compound  method  remark  hop frequency per pathway on the terrace at 250 °C [s⁻¹]  hop frequency per pathway on the terrace at 400 °C [s⁻¹]
one adsorbed indium atom at a step with a triangular microfacet (B type) on the (111) surface of platinum  transition-state theory on r²SCAN+rVV10 with PBEsol's prefactor  this method missed its lab check on barriers; the slab's magnetism may be an artefact; only a scale, as the barrier is under 3 kT  1e+11  1.8e+11